Simulation summary

Formula, System, Functional, Remark, Core-level Ga 2p binding-energy shift (relative to its element's mean in the defect-free film) [eV]
a-Ga₂O₃, "Ga atom (neighbours O at 1.82, 1.84, 1.89 and 2.02 Å; nearest metal Ga at 2.77 Å; 2.45 Å from the defect) at an O vacancy (charge +2; the missing O was bonded to 3 Ga; nearest metals Ga at 2.4 Å, Ga at 2.4 Å, Ga at 3.0 Å, Ga at 3.2 Å and Ga at 3.5 Å)", r2SCAN ΔSCF, "not checked against measurements; a learned potential made the glass; includes a lasting rearrangement of the glass; without the cell's charged background, about 0.2 eV higher per unit of positive charge", 0.78